{"compound": "CuBeSe2", "space_group": "I-42d", "method": "r2SCAN", "density of electronic states g(E) within roughly 0.2 eV on either side of the Fermi level [states/eV per atom]": 0.679}